Formula	Symmetry	Method	Volume [Å³ per atom]
cubic intermetallic Sc2OsSn	Fm-3m, no. 225	r2SCAN+rVV10	18.7